{"compound": "a-InGaZnO4 at a low density of 4.75 g/cm³", "system": "Ga atom (bonded to 5 O at 1.83 to 2.25 Å), defect-free, quenched sample 7", "method": "r²SCAN", "remark": "such values missed their lab check; a learned potential made the glass", "⁷¹Ga quadrupole coupling C_Q (eQV_zz/h) [MHz]": -18.5, "electric-field-gradient (EFG) asymmetry η": 0.15}